Computed values

Ta2C(0001) [P-3m1]/GaN(10-10) [P63mc] by r2SCAN+rVV10 with HSE06 band edges (remark: this method failed a lab check: a barrier's change between two metals on one substrate) → barrier height ΦBn 1.15 eV, barrier height ΦBp 2.05 eV
B3 Lu1 (space group Amm2) by DFT (r2SCAN) → calculated Eg 0.00 eV
SrZrO3(010) [Pnma] deposited on HfO2(001) [P42/nmc], coincidence cell 2 by r2SCAN+rVV10 → work of separation 1.80 J m⁻², shortest film–substrate distance 2.00 angstrom, dipole potential step across the interface -0.974 eV
BeGeAs2 (space group I-42d) by DFT (r2SCAN) → cell volume per atom 19.8 Å³/atom
CoNi3 (space group Pmma), (021) surface by DFT (r2SCAN) → surface energy per unit area 2.29 J m⁻²
H3 Zr1 (space group Pm-3n) by DFT (r2SCAN) → mass of Al taken up in step 1 relative to initial sample mass 9.5 %
Sr3P2O8(0001) [R-3m] deposited on RuAl2(001) [Fddd] by r2SCAN+rVV10 → work of separation 0.595 J m⁻², shortest film–substrate distance 1.89 angstrom, dipole potential step across the interface -3.13 eV
Ag3Sn(001) [Pmmn]/MgSb2O6(100) [P42/mnm] by r2SCAN+rVV10 with HSE06 band edges (remark: this method failed a lab check: a barrier's change between two metals on one substrate) → barrier height ΦBn -0.00195 eV, barrier height ΦBp 3.27 eV
CuS2(110) [Pa-3] deposited on Na2Te(110) [Fm-3m] by r2SCAN+rVV10 (remark: this method failed a lab check: work of separation) → work of separation 0.509 J m⁻²
Fm-3m RbF(100) on R-3 La4Ti3O12(10-14) by r2SCAN+rVV10 → work of separation 0.635 J m⁻², shortest film–substrate distance 2.02 angstrom, dipole potential step across the interface -2.04 eV
P42/mnm RuO2(110) on P213 PdGa(100) by r2SCAN+rVV10 → work of separation 1.56 J m⁻², shortest film–substrate distance 1.89 angstrom, work function of RuO2 minus that of PdGa 0.927 eV
Be2 Co1 Ho1 Ni2 (space group Cmmm), partner: Mg(0001) by DFT (r2SCAN) → adhesion work on the Mg(0001) surface (r2SCAN meta-GGA) 2.21 J m⁻², r2SCAN wetting ratio with Mg(0001) 1.81